Computed values

Random vacancies on the Si sublattice of NbSi₂ in #180 (5.8 defects per 100 lattice sites, i.e. 9% of the Si sublattice) was studied in LDA on PBEsol geometries, where its density of states at the Fermi level equals 0.39 states/(eV atom).
Within LDA on PBEsol geometries, randomly placed Al vacancies in Pt2Al3 in P-3m1 (6.0 per 100 lattice sites, or 10% of the Al sites) is found to have a density of states at the Fermi level of 0.29 states/(eV atom).